Simulation summary

1. intermetallic Rh$_2$PtIn (P4/mmm, no. 123), neutral vacant Pt site, pure-element reservoirs, 32-atom supercell: r2SCAN meta-GGA formation enthalpy 1.86 eV
2. intermetallic NbRh$_5$ (Cmmm, no. 65), (100) surface, d$_{slab}$ = 3.8 Å: HSE06 hybrid DFT calculated band-gap energy 0.00 eV
3. LaO$_2$ (lanthanum oxide) (Amm2, no. 38), (010) surface, d$_{slab}$ = 7.4 Å: HISS electron affinity χ 1.82 eV
4. ordered AlP$_{0.125}$As$_{0.625}$Sb$_{0.25}$ (Cm, no. 8), neutral vacant Al site (site 5 of 8), pure-element reservoirs, 32-atom supercell: BEEF-vdW (remark: doubtful: it includes the strain energy of another functional's geometry) formation enthalpy 2.24 eV
5. ScFe$_2$SnO$_6$ (scandium iron tin oxide) (R3, no. 146), substitutional In impurity at the Sn site, 1 in every 4 substituted: r2SCAN meta-GGA spin polarization around the Fermi energy 0.11 %, largest single-site spin moment (m$_{max}$) 3.875 Bohr magnetons
6. intermetallic Ir$_2$Ni (I4/mmm, no. 139), (001) surface, d$_{slab}$ = 21.6 Å: r2SCAN meta-GGA mean density of states in a window of roughly ±0.2 eV centred on E$_F$ 1.223 states/eV per atom
7. intermetallic Zr$_2$TiCu, (110)-cut slab, thickness ~11 Å, Au replacing the outermost Cu atoms: r2SCAN-L vacuum work function 3.94 eV
8. CuCrS$_2$ (copper chromium sulfide) (R3m, no. 160), neutral Cr on the Cu site, pure-element reservoirs, 28-atom supercell: r2SCAN meta-GGA (remark: doubtful: it includes the strain energy of another functional's geometry) formation enthalpy 0.76 eV
9. Al1 Ga2 In2 P3 S3 (Pmm2, no. 25): PET-MAD-S 1.6 (machine-learned potential) formation energy per atom -0.65 eV per atom
10. intermetallic Fe$_3$Ni$_4$Ga (I4/mmm, no. 139): DFT (PBEsol) formation energy per atom -0.14 eV per atom
11. B1 In1 N1 P1 (Cm, no. 8), (010) surface, d$_{slab}$ = 4.5 Å: vdW-DF2 calculated band-gap energy 0.23 eV
12. intermetallic Ru$_2$Rh$_9$Pt (P4/mmm, no. 123), neutral vacant Rh site (site 1 of 4), pure-element reservoirs, 48-atom supercell: r2SCAN meta-GGA formation enthalpy 1.79 eV
13. TiCo$_2$NiSi$_2$ (titanium cobalt nickel silicide) (Pmn2$_1$, no. 31), (100) surface, d$_{slab}$ = 7.2 Å: r2SCAN meta-GGA mean nearest-neighbor separation 2.258 Å, distance between the top and bottom atomic planes of the slab 5.831 Å, min. internuclear distance 2.215 Å
14. Cs1 Rb1 S4 Sn2 Sr1 (Cm, no. 8): DFT (PBEsol) volume 30.3 Å3/atom
15. Li2BaSrBi2 (P-3m1), (11-20) surface, 7.4 Å film: HSE06 hybrid DFT calculated minimum direct band gap 0.904 eV
16. S5 Se5 Sn4 V1 (P3m1, no. 156), neutral Li in an interstitial position, 45-atom simulation cell: rVV10 (remark: doubtful: the cells may differ in a second way, such as a distortion that only some of them made, so their differences needn't come from the stated change) net magnetic moment of the simulation cell (spin only) 3.306 Bohr magnetons, largest single-site spin moment (m$_{max}$) 1.501 Bohr magnetons